DFT results

Q: What does LAK on r²SCAN geometries give for an O atom (bonded to 2 In and 1 Zn; 2.88 Å from the defect) at interstitial H (charge +1; as a hydroxyl; nearest metals Zn at 2.5 Å, Zn at 2.5 Å, In at 2.8 Å, Zn at 3.4 Å and In at 3.5 Å) in reduced-density amorphous InGaZnO4 (ρ = 5.53 g cm⁻³) (remark: such values missed their lab check; a learned potential made the glass)?
A: The C_Q(¹⁷O) is 4.55 MHz.